Computed values

| compound | space group | functional | result |
|---|---|---|---|
| Hf₅Si₃B(112̄0) surface | P6₃/mcm | r2SCAN | WF 4.4 eV |
| Tc₃ThC | Pm3̄m | r²SCAN+rVV10 | V/N 15 A^3/atom |
| Bi₁₂LaSr₁₅Br₄ | Im3̄m | LDA | ΔH_f -1.1 eV atom⁻¹ |
| SnRb₂Te₄ | P2₁/m | Boltzmann equation in r²SCAN+rVV10 | off-diagonal share of the lattice thermal conductivity at 300 K from r2SCAN Boltzmann transport 31.00 %; ratio of largest to smallest principal lattice thermal conductivity at 300 K from the phonon Boltzmann equation at the r²SCAN level 1.89; lattice contribution to the thermal conductivity along the least conducting axis at 300 K, calculated by solving the BTE with the r²SCAN functional 0.23 W/(m K); mean relative spectral width of the phonon modes at 300 K from Boltzmann transport theory at the r²SCAN level 6.70 %; direction-averaged lattice thermal conductivity κ_L at 300 K from dispersion-corrected r2SCAN 0.33 W/(m K) |